Simulation summary

Calculations on tetragonal ordered MgS$_{0.5}$Se$_{0.5}$ (space group #115) (uniaxially strained by +1.2% along [001]) with vdW-DF2 yield an elastic strain energy of 0.402 meV atom⁻¹ and a uniaxial stress σ (positive in tension) of 0.415 GPa. Calculations on wurtzite-derived Zn$_{2}$PN$_{3}$ (uniaxially strained by -1% along [100]) with DFT-PBEsol yield an elastic strain energy of 0.889 meV atom⁻¹ and a uniaxial stress σ (positive in tension) of -2.740 GPa. With optB86b-vdW, we obtain for Sn3O4 (space group P21/c) (+3.6% biaxial strain in the (100) plane) an elastic strain energy of 17.83 meV atom⁻¹ and a mean in-plane stress (negative in compression) of 4.674 GPa. Calculations on tetragonal NbAs (space group #109) (+5.4% [100]/[001] shear strain) with rev-vdW-DF2 yield an elastic strain energy of 12.66 meV atom⁻¹ and a τ of 4.575 GPa. Calculations on tetragonal ordered In$_{0.25}$Ga$_{0.25}$Al$_{0.5}$P (space group #111) (uniaxially strained by +1.6% along [001]) with DFT-r2SCAN yield an elastic strain energy of 1.472 meV atom⁻¹ and a uniaxial stress σ (positive in tension) of 1.410 GPa. Calculations on monoclinic ZrS$_{2}$Br$_{2}$ (space group #12) (biaxially strained by +2% in the (001) plane) with rVV10 yield an elastic strain energy of 5.134 meV atom⁻¹ and a mean in-plane stress (negative in compression) of 1.506 GPa. With optB88-vdW, we obtain for 1T-SnSe$_{2}$ (space group #164) (+1.5% [11$\bar{2}$0]/[1$\bar{1}$00] shear strain) an elastic strain energy of 0.651 meV atom⁻¹ and a τ of 0.508 GPa. Calculations on tetragonal FeTaO$_{4}$ (space group #119) (biaxially strained by -3.6% in the (001) plane) with r2SCAN+rVV10 yield an elastic strain energy of 32.16 meV atom⁻¹ and a mean in-plane stress (negative in compression) of -11.42 GPa. With r2SCAN+rVV10, we obtain for trigonal InAuNiSn (space group #156) (+1.5% equibiaxial strain in (11$\bar{2}$0), other strain components zero) (remark: doubtful) an elastic strain energy of 6.551 meV atom⁻¹. Calculations on monoclinic ordered Cd$_{0.5}$Zn$_{0.5}$Se$_{0.75}$Te$_{0.25}$ (space group #6) (+6.75% [001]/[010] shear strain) with PET-OMAD-S (machine-learned potential) yield an elastic strain energy of 6.477 meV atom⁻¹ and a τ of 1.164 GPa. Calculations on rhombohedral Li$_{2}$HfCl$_{6}$ (space group #148) (uniaxially strained by -3% along [11$\bar{2}$0]) with r2SCAN+D3(BJ) yield an elastic strain energy of 3.161 meV atom⁻¹ and a uniaxial stress σ (positive in tension) of -1.553 GPa. Calculations on RuPt2Al4 (space group R-3m) (+2% uniaxial strain along [0001], other dimensions held) with PET-OMAD-S (machine-learned potential) yield an elastic strain energy of 4.884 meV atom⁻¹ and a uniaxial stress σ (positive in tension) of 5.089 GPa. With DFT-r2SCAN, we obtain for half-Heusler TiIrAs (space group F-43m) (-1% biaxial strain in the (001) plane) an elastic strain energy of 2.602 meV atom⁻¹ and a mean in-plane stress (negative in compression) of -2.317 GPa. Calculations on MgSe (space group P42/mnm) (+1.12% shear strain between [001] and [110]) with r2SCAN+rVV10 yield an elastic strain energy of 0.145 meV atom⁻¹ and a τ of 0.160 GPa. Calculations on rhombohedral ordered GaP$_{0.5}$Sb$_{0.5}$ (space group #160) (uniaxially strained by -1.2% along [0001]) with PET-MAD-S 1.6 (machine-learned potential) yield an elastic strain energy of 1.310 meV atom⁻¹ and a uniaxial stress σ (positive in tension) of -1.429 GPa. With MACE-MPA-0 (machine-learned potential), we obtain for ZrAgAl (space group P-6m2) (+0.75% uniaxial strain along [0001]) an elastic strain energy of 0.308 meV atom⁻¹ and a uniaxial stress σ (positive in tension) of 0.696 GPa. Calculations on monoclinic Ge$_{4}$Sn$_{2}$S$_{4}$TeSe (space group #8) (biaxially strained by -1% in the (001) plane) with PET-MAD-S 1.6 (machine-learned potential) (remark: doubtful: it relaxed to a cell whose proportions differ from the given one's by over 8%) yield an elastic strain energy of 0.852 meV atom⁻¹ and a mean in-plane stress (negative in compression) of -0.573 GPa. With DFT-r2SCAN, we obtain for rhombohedral BaSrAsI (space group #160) (biaxially strained by +1.6% in the (11$\bar{2}$0) plane) an elastic strain energy of 3.251 meV atom⁻¹ and a mean in-plane stress (negative in compression) of 0.813 GPa. With PET-OMAD-S (machine-learned potential), we obtain for hexagonal ScInS$_{2}$ (space group #194) (biaxially strained by -3% in the (0001) plane) an elastic strain energy of 12.74 meV atom⁻¹ and a mean in-plane stress (negative in compression) of -3.336 GPa. With SevenNet-l3i5 (machine-learned potential), we obtain for orthorhombic MnPtNi$_{4}$ (space group #65) (uniaxially strained by +1.5% along [100]) an elastic strain energy of 1.123 meV atom⁻¹ and a uniaxial stress σ (positive in tension) of 2.046 GPa. Calculations on tetragonal Mg$_{3}$BN$_{3}$ (space group #123) (biaxially strained by -1% in the (001) plane) with DFT (LDA) yield an elastic strain energy of 2.072 meV atom⁻¹ and a mean in-plane stress (negative in compression) of -3.205 GPa. With GAM, we obtain for Zn$_{2}$Y$_{2}$Cu$_{2}$As$_{3}$P (space group Cm, monoclinic) ((001)-plane biaxial strain: +2%) an elastic strain energy of 4.430 meV atom⁻¹ and a mean in-plane stress (negative in compression) of 1.936 GPa. With MACE-MPA-0 (machine-learned potential), we obtain for monoclinic SiO$_{2}$ (space group #9) (biaxially strained by +0.8% in the (010) plane) an elastic strain energy of 0.552 meV atom⁻¹ and a mean in-plane stress (negative in compression) of 0.690 GPa. With r2SCAN+D3(BJ), we obtain for tetragonal KAgSe (space group #129) (+5.4% [001]/[110] shear strain) an elastic strain energy of 2.738 meV atom⁻¹ and a τ of 0.648 GPa. Calculations on alpha-cristobalite GeO$_{2}$ (space group #92) (biaxially strained by +3% in the (110) plane) with DFT (LDA) yield an elastic strain energy of 3.272 meV atom⁻¹ and a mean in-plane stress (negative in compression) of 1.255 GPa. Calculations on CaN2Cl2 (space group C2/m) (+1.6% biaxial strain in the (001) plane) with r2SCAN+D3(BJ) yield an elastic strain energy of 1.473 meV atom⁻¹ and a mean in-plane stress (negative in compression) of 0.550 GPa. Calculations on monoclinic ordered InGaS$_{2.5}$Se$_{0.5}$ (space group #5) (uniaxial ε_[100] = -4.5%, ε$_{⊥}$ = 0) with DFT-r2SCAN yield an elastic strain energy of 19.84 meV atom⁻¹ and a uniaxial stress σ (positive in tension) of -7.163 GPa. Calculations on monoclinic As$_{2}$Se$_{3}$ (space group #14) (+2.25% equibiaxial strain in (010), other strain components zero) with r2SCAN+D3(BJ) yield an elastic strain energy of 6.115 meV atom⁻¹ and a mean in-plane stress (negative in compression) of 1.566 GPa. With SevenNet-l3i5 (machine-learned potential), we obtain for tetragonal Rh$_{3}$Sn (space group #139) (biaxially strained by -1% in the (100) plane) an elastic strain energy of 1.349 meV atom⁻¹ and a mean in-plane stress (negative in compression) of -1.430 GPa. Calculations on alpha′-Ag$_{3}$In (space group #221) (uniaxially strained by -0.5% along [111]) with LAK (remark: doubtful: the k-mesh, or the interpolation on it, may be too coarse) yield an elastic strain energy of 0.019 meV atom⁻¹ and a uniaxial stress σ (positive in tension) of -0.134 GPa. Calculations on tetragonal NiPdZn$_{2}$As$_{2}$ (space group #115) (uniaxial ε_[100] = +1.5%, ε$_{⊥}$ = 0) with PET-OMat-S (machine-learned potential) yield an elastic strain energy of 1.599 meV atom⁻¹ and a uniaxial stress σ (positive in tension) of 2.054 GPa. With DFT-PBEsol, we obtain for rhombohedral Ta$_{4}$W (space group #166) (uniaxially strained by -3% along [11$\bar{2}$0]) (remark: doubtful) an elastic strain energy of 9.656 meV atom⁻¹.